α-silicon nitride, Re-for-Si substitution (ReSi), 6c Wyckoff site, 4 N neighbors, mean distance 1.74 Å by DD-RSH-CAM (remark: the carriers may be the host's own; a charge may not be stable) -> lowest thermodynamically stable charge state -5 e
2H-tungsten disulfide (space group P63/mmc, No. 194), Cr interstitial (Cr(i)) by HSE06 hybrid DFT (remark: a lower state may be missing; a further charge may be stable; this method missed its lab check) -> lowest thermodynamically stable charge state 0.00 e
AlSb (space group F-43m), interstitial Fe by HSE06 hybrid DFT (remark: a lower state may be missing; a charge may not be stable; this method missed its lab check) -> lowest thermodynamically stable charge state -1 e
3R-molybdenum disulfide, Cl-for-S substitution (ClS), site 3a, first coordination shell 3 × Mo, average site–Mo distance 2.40 Å by DD-RSH-CAM (remark: a charge may not be stable; this method missed its lab check) -> lowest thermodynamically stable charge state -1 e
2H-WSe2 (space group P63/mmc), interstitial Al by HSE06 hybrid DFT (remark: a lower state may be missing; a further charge may be stable; this method missed its lab check) -> lowest thermodynamically stable charge state 0.00 e
indium antimonide-I, Cu-for-In substitution (CuIn) by r2SCAN+rVV10 with HSE06 band edges (remark: a charge may not be stable; a further charge may be stable; this method missed its lab check) -> lowest thermodynamically stable charge state -2 e
wurtzite gallium nitride (space group P63mc, No. 186), As-for-N substitution (AsN) by DD-RSH-CAM -> lowest thermodynamically stable charge state 0.00 e
Al7BN8 (space group Cm, No. 8), Ge-for-Al substitution (GeAl), ordered alloy, Wyckoff position 4b, coordinated by 4 N at an average distance of 1.88 Å by DD-RSH-CAM (remark: a charge may not be stable; the carriers may be the host's own; this method missed its lab check) -> lowest thermodynamically stable charge state -2 e
zinc-blende InP (space group F-43m), interstitial As by r2SCAN+rVV10 with HSE06 band edges (remark: a lower state may be missing; a further charge may be stable; the guest may have taken a host atom's site) -> lowest thermodynamically stable charge state 0.00 e
fluorite calcium fluoride, W-for-Ca substitution (WCa) by DD-RSH-CAM (remark: a further charge may be stable) -> lowest thermodynamically stable charge state 0.00 e
monoclinic hafnium oxide, Cu-for-Hf substitution (CuHf) by DD-RSH-CAM (remark: a further charge may be stable; this method missed its lab check) -> lowest thermodynamically stable charge state -3 e
GeSi3 (space group P-4m2, No. 115), Au interstitial (Au(i)), ordered phase of the alloy by HSE06 hybrid DFT (remark: a lower state may be missing; a charge may not be stable; this method missed its lab check) -> lowest thermodynamically stable charge state -1 e
carbon (space group Fd-3m, No. 227), Mo substitutional (MoC) by r2SCAN with HSE06 band edges -> lowest thermodynamically stable charge state -1 e
monoclinic zirconia, Ce-for-Zr substitution (CeZr) by HSE06 hybrid DFT (remark: not checked against measurements) -> lowest thermodynamically stable charge state -1 e
diamond-cubic Ge (space group Fd-3m), interstitial W by HSE06 hybrid DFT (remark: a lower state may be missing; a further charge may be stable; this method missed its lab check) -> lowest thermodynamically stable charge state 0.00 e
ferroelectric LiNbO3 (space group R3c), In on Nb's site by DD-RSH-CAM (remark: a charge may not be stable; a further charge may be stable) -> lowest thermodynamically stable charge state -3 e
zinc-blende GeSi (space group F-43m, No. 216), Zn interstitial (Zn(i)) by HSE06 hybrid DFT (remark: a lower state may be missing; a further charge may be stable; this method missed its lab check) -> lowest thermodynamically stable charge state 0.00 e
cubic Y2O3 (space group Ia-3), Ru on Y's site, on the 8a site with 6 O neighbours at a mean 2.28 Å by HSE06 hybrid DFT (remark: a charge may not be stable; the carriers may be the host's own; a further charge may be stable) -> lowest thermodynamically stable charge state -4 e
3C-silicon carbide, Co interstitial (Co(i)) by DD-RSH-CAM (remark: a lower state may be missing; this method missed its lab check) -> lowest thermodynamically stable charge state 0.00 e
cubic gallium phosphide, Cl-for-P substitution (ClP) by HSE06 hybrid DFT (remark: a charge may not be stable; a further charge may be stable) -> lowest thermodynamically stable charge state -2 e
rutile MgF2 (space group P42/mnm), interstitial O by r2SCAN with HSE06 band edges (remark: a lower state may be missing; the guest may have taken a host atom's site) -> lowest thermodynamically stable charge state -2 e
h-boron nitride, Mo interstitial (Mo(i)) by HSE06 hybrid DFT (remark: a lower state may be missing; a charge may not be stable; this method missed its lab check) -> lowest thermodynamically stable charge state -2 e
zirconium silicate (space group I41/amd, No. 141), Ga-for-Zr substitution (GaZr) by HSE06 hybrid DFT (remark: the carriers may be the host's own; a charge may not be stable; a further charge may be stable; not checked against measurements) -> lowest thermodynamically stable charge state -3 e
beta-gallium oxide, Ni interstitial (Ni(i)) by HSE06 hybrid DFT (remark: a lower state may be missing; a further charge may be stable; this method missed its lab check) -> lowest thermodynamically stable charge state 0.00 e